Task: estimate the HSE06 on a learned potential's paths result for Zn vacancy hopping in zinc indium gallium oxide (Zn4InGaO7) in P6_3/mmc (ion charge: 2, path: the easiest).
Answer: migration barrier E_m 1.24 eV

Q: What does HSE give for Ca-vacancy-assisted migration of Ca-site Sc in fluorite-type CaF2 in Fm-3m (charge state -1)?
A: The 3D migration energy barrier E_m is 2.12 eV and the highest saddle-point energy for solute jumps is 2.12 eV.

Task: estimate the RPA+ on r²SCAN's orbitals result for He_i diffusion in 4H-CSi (charge state 0) (remark: this method missed its lab check).
Answer: migration barrier in the (0 0 1) plane 2.17 eV

Task: estimate the r²SCAN result for Zr migration by the interstitial mechanism in GaAs (zinc-blende, charge +2, unpaired electrons: 2) (remark: The search reached its limit of time before it had tried every likely hop, so a lower path is likelier than usual; If the spin changes on the way, to 0 unpaired electrons, the barrier in r2SCAN could be as low as 1.20 eV; If the spin changes on the way, to 0 unpaired electrons, the barrier in HSE06 could be as low as 1.32 eV).
Answer: energy barrier for migration in three dimensions 1.81 eV